First-principles data

[r2SCAN-D4//ωB97X-D3(BJ)] the gas-phase dissociative electron attachment e⁻ + SiCl2(OMe) → SiCl2⁻ + OCH3 (remark: not checked against measurements): 0 K thermochemical threshold energy = 1.77 eV
[r2SCAN-D4//ωB97X-D3(BJ)] dissociative attachment process e + GeF₂Cl → F⁻ + GeFCl in the gas phase (remark: not checked against measurements): 0 K thermochemical threshold energy = -0.06 eV
[ωB97M-V//ωB97X-D3(BJ)] the gas-phase dissociative electron attachment e⁻ + TiF4(CO) → TiF3(CO)⁻ + F (remark: not checked against measurements): 0 K thermochemical threshold energy = 3.61 eV
[PBE0-D3(BJ)//ωB97X-D3(BJ)] the gas-phase dissociative ionization e⁻ + AlBr3(CO) → AlBr2(CO)⁺ + Br + 2 e⁻ (remark: not checked against measurements): 0 K thermochemical threshold energy = 11.21 eV